According to r2SCAN, orthorhombic Nb₃CAs (Cmcm, no. 63) has a bulk modulus of 207 GPa.
According to r2SCAN, cubic CdKF₃ (Pm-3m, no. 221) has a bulk modulus of 66 GPa.